{"formula": "diamond cubic Si", "sg": "Fd-3m", "case": "Au on Si's site next to interstitial Na, net spin 1 μB at charge +1 and 0 μB at charge 0", "xc": "HISS", "remark": "the spin is unsure", "mass-weighted structural difference ΔQ = (Σ mi ΔR_i²)^½ between charge states +1 and 0 [amu^½ Å]": 1.65, "largest atomic displacement between the +1 and 0 charge states [Å]": 0.11}
{"formula": "O_i point defect near the interface of a-Al2O3 on a-InGa3Zn2O8", "case": "z = 0.2 Å into a-InGa3Zn2O8 (z = 0 at interface 1), nearest bonded atoms 1 O at q = +2, 2 Ga and 2 Zn at q = -2", "xc": "hybrid DFT (HSE06)", "remark": "one site in one model; the glass itself may hold the carrier; the defect moves or rebonds away from this site; its depth differs with its charge; this method missed its lab check; includes rebonding", "mass-weighted atomic displacement on charge capture or emission, ΔQ (0/-2) [amu^½ Å]": 20.9}
{"formula": "hafnium zirconate", "sg": "#7", "case": "Zn_{Hf} defect, total magnetization (μB): 1 for q = -1, 0 for q = -2", "xc": "DD-r2SCAN", "remark": "one charge is never the lowest (negative U)", "mass-weighted structural difference ΔQ = (Σ mi ΔR_i²)^½ between charge states -1 and -2 [amu^½ Å]": 3.12, "largest atomic displacement between the -1 and -2 charge states [Å]": 0.22}
{"formula": "monoclinic HfO2", "sg": "P21/c", "case": "Mg on Hf's site next to interstitial H, net spin 0 μB at charge +1 and 1 μB at charge 0", "xc": "DFT (r2SCAN)", "remark": "one charge is never the lowest (negative U)", "mass-weighted structural difference ΔQ = (Σ mi ΔR_i²)^½ between charge states +1 and 0 [amu^½ Å]": 4.33, "largest atomic displacement between the +1 and 0 charge states [Å]": 0.72}
{"formula": "c-boron nitride", "case": "V_{B} defect, total magnetization (μB): 2 for q = -1, 1 for q = -2", "xc": "DFT (r2SCAN)", "mass-weighted structural difference ΔQ = (Σ mi ΔR_i²)^½ between charge states -1 and -2 [amu^½ Å]": 0.59, "largest atomic displacement between the -1 and -2 charge states [Å]": 0.06}
{"formula": "hexagonal lanthanum sesquioxide", "case": "N_{O} defect, spin magnetic moments of 1 and 2 μB in charge states +4 and +3, respectively, metastable in charge state +4", "xc": "HISS", "remark": "may be a broken-symmetry spin state; one charge is never the lowest (negative U)", "mass-weighted structural difference ΔQ = (Σ mi ΔR_i²)^½ between charge states +4 and +3 [amu^½ Å]": 3.66, "largest atomic displacement between the +4 and +3 charge states [Å]": 0.11}
{"formula": "zinc monoxide", "case": "Co_{Zn} defect, total magnetization (μB): 4 for q = +1, 3 for q = 0", "xc": "DFT (r2SCAN)", "mass-weighted structural difference ΔQ = (Σ mi ΔR_i²)^½ between charge states +1 and 0 [amu^½ Å]": 1.21, "largest atomic displacement between the +1 and 0 charge states [Å]": 0.10}
{"formula": "gallium monoarsenide", "case": "(V_{As}–O_{As}) defect complex, spin magnetic moments of 1 and 0 μB in charge states +1 and 0, respectively, metastable in charge state +1", "xc": "DD-r2SCAN", "remark": "one charge is never the lowest (negative U)", "mass-weighted structural difference ΔQ = (Σ mi ΔR_i²)^½ between charge states +1 and 0 [amu^½ Å]": 10.92, "largest atomic displacement between the +1 and 0 charge states [Å]": 0.87}